## gaseous Mo(CO)5(NMe3), name: pentacarbonyl(trimethylamine)molybdenum
binary-encounter-Bethe (BEB) theory on G0W0 levels//ωB97X-D3(BJ) results
remark: not checked against measurements
kiz (Maxwellian, Te = 2 eV): 1.6e-15 m³/s
kiz (Maxwellian, Te = 3 eV): 8.8e-15 m³/s
kiz (Maxwellian, Te = 5 eV): 4.6e-14 m³/s
kiz (Maxwellian, Te = 10 eV): 2.2e-13 m³/s

## amorphous In₂O₃ (a-In₂O₃), In atom (bonded to 6 O; 2.81 Å from the defect) at an O vacancy holding two H (charge +2; as one H on metal and a hydroxyl; the missing O was bonded to 4 In; nearest metals In at 2.0 Å, In at 2.3 Å, In at 2.4 Å, In at 2.9 Å and In at 4.0 Å)
DFT (r2SCAN) results
remark: not checked against measurements; a learned potential made the glass; without the cell's charged background, about 0.2 eV higher per unit of positive charge; with the core hole its sign may differ
initial-state In 1s core-level shift (CLS) from the mean In binding energy in the defect-free film: -0.36 eV
initial-state contribution to the In 1s binding energy shift, referenced to the same atom with no defect present: 0.04 eV

## Al(C2H5)3 adsorbed on Al-terminated γ-TiAl(110) precovered with 3.7 N(CH3)2 per nm², 1.37 nm² of surface per periodic cell
RPBE//rev-vdW-DF2 results
remark: the same calculation in rev-vdW-DF2 missed its lab check on clean surfaces; it may split as it lands; an adsorbed state may be short-lived; it binds differently on the clean surface
change in adsorbate binding energy from the clean surface (positive = weakened, negative = strengthened): 0.29 eV

## gas-phase dissociation Ge(Me-amd)2⁺ → Ge(Me-amd)⁺ + Me-amd, Me-amd: N,N'-dimethylacetamidinato
ωB97M-V//ωB97X-D3(BJ) results
remark: not checked against measurements
E_diss at 0 K: 2.30 eV